{"compound": "In2PbFeCl6", "space_group": "No. 148", "system": "-2.4% uniaxial strain along [11-20], other dimensions held", "method": "AM05", "magnetization M [μ_B/atom]": 0.40}
{"compound": "Mn2FePd9", "space_group": "No. 164", "system": "on the lattice of Mn2FeNi9", "method": "r2SCAN+rVV10", "magnetization M [μ_B/atom]": 1.10}
{"compound": "Mn2CoZn", "space_group": "F-43m", "method": "SOGGA", "remark": "not the ground state", "magnetization M [μ_B/atom]": 1.68}
{"compound": "Hf2MnSe3S3", "space_group": "No. 8", "method": "HSE06", "magnetization M [μ_B/atom]": 0.33}
{"compound": "Co7Ni2Cu", "space_group": "No. 156", "system": "at 4 GPa", "method": "PBEsol", "magnetization M [μ_B/atom]": 1.21}
{"compound": "Pu2Pt2Sn", "space_group": "No. 127", "method": "HISS", "magnetization M [μ_B/atom]": 2.07}
{"compound": "Mn3Pt5", "space_group": "No. 10", "system": "+1% biaxial strain in the (001) plane", "method": "PBEsol", "magnetization M [μ_B/atom]": 0.00}
{"compound": "Y3Ni2MnAl3", "space_group": "No. 189", "system": "-2.25% biaxial strain in the (0001) plane", "method": "MS-B86bl", "magnetization M [μ_B/atom]": 0.36}
{"compound": "Fe6PtPdNi2", "space_group": "No. 99", "system": "-4.5% biaxial strain in the (001) plane", "method": "r²SCAN", "magnetization M [μ_B/atom]": 1.91}
{"compound": "ZrMnZn3Hg", "space_group": "R3m", "system": "+2.4% uniaxial strain along [0001], other dimensions held", "method": "AM05", "magnetization M [μ_B/atom]": 0.23}
{"compound": "cubic perovskite TlNiF3", "space_group": "Pm-3m", "system": "-2% biaxial strain in the (110) plane", "method": "Hartree-Fock", "magnetization M [μ_B/atom]": 0.00, "experiment": "unstrained TlNiF3 (6H, P63/mmc): saturation moment per atom 0.084 μB (77 K)"}
{"compound": "Mo3Au5", "space_group": "No. 65", "system": "on the lattice of Cr3Au5", "method": "r²SCAN", "remark": "doubtful", "magnetization M [μ_B/atom]": 0.44}